Simulation summary

Q: What does DFT-HSE06 give for hexagonal Ca2Mo3O8 (P63mc, #186)?
A: The calculated least direct gap is 2.78 eV, the density is 5.08 g/cm³ and the energy above competing phases is 20 meV/atom.

Task: estimate the DFT-HSE06 result for YSc(BO3)2 (R-3).
Answer: calculated least direct gap 6.61 eV

Q: What does DFT-HSE06 give for trigonal Cs4NaSnWO3F9 (P3m1, #156)?
A: The calculated least direct gap is 4.49 eV and the calculated band gap with spin-orbit coupling is 4.49 eV.

Task: estimate the DFT-HSE06 result for monoclinic Al2Cr3O12 (aluminium chromate) (P21/c, #14).
Answer: calculated least direct gap 3.69 eV

Q: What does DFT-HSE06 give for tetragonal In4GaSbAs4 (I-4, #82)?
A: The calculated least direct gap is 0.41 eV, the calculated band gap with spin-orbit coupling is 0.25 eV, the density is 5.55 g/cm³ and the energy above competing phases is 23 meV/atom.

Q: What does DFT-HSE06 give for Al10C3N6 (R3m)?
A: The calculated least direct gap is 1.81 eV.

Task: estimate the DFT-HSE06 result for monoclinic Cs2AgH2I2F3 (C2, #5).
Answer: calculated least direct gap 3.86 eV and calculated band gap with spin-orbit coupling 3.59 eV

Task: estimate the DFT-HSE06 result for ZnThN2 (P3m1).
Answer: calculated least direct gap 3.20 eV, calculated band gap with spin-orbit coupling 2.43 eV, density 8.70 g/cm³ and energy above competing phases 91 meV/atom

Task: estimate the DFT-HSE06 result for orthorhombic Sr3ONF (Imm2, #44).
Answer: calculated least direct gap 2.63 eV, calculated band gap with spin-orbit coupling 2.50 eV, density 4.73 g/cm³ and energy above competing phases 19 meV/atom

Q: What does r²SCANh give for SiC (P21)?
A: The calculated least direct gap is 3.38 eV, the density is 3.21 g/cm³ and the energy above competing phases is 40 meV/atom.
Measurements on SiC (6H, P63mc) find a density of 3.211 g/cm³ (theoretical full density). Measurements on SiC (cubic, F-43m) find a smallest direct gap of 6.0 eV (300 K).

Task: estimate the DFT-HSE06 result for hexagonal ordered Sr0.25Ca0.75Se (P63mc, #186).
Answer: calculated least direct gap 3.84 eV and calculated band gap with spin-orbit coupling 2.83 eV

Q: What does DFT-HSE06 give for triclinic KNaSb(AsF6)F4 (P1, #1)?
A: The calculated least direct gap is 4.99 eV and the calculated band gap with spin-orbit coupling is 4.91 eV.